MoSi2 thermal ALD with an ABC sequence of MoI4, SiHCl3 and H2 on Si-terminated hexagonal MoSi2(10-11), doses: 10 Pa for 2 s then 100 Pa for 10 s then 100 Pa for 10 s, with 5 s purges by a mean-field microkinetic model on r2SCAN+rVV10//rev-vdW-DF2 (worse than guessing on published processes) (remark: this model missed its lab check; growth from the precursor alone may be false; saturation is unsure, as dense layers rebuild the surface; no growth of MoSi2; that may be false, as this functional puts deposition too far uphill) -> net Mo GPC at 100 °C 0.00 atoms/nm², net Si GPC at 100 °C 0.00 atoms/nm²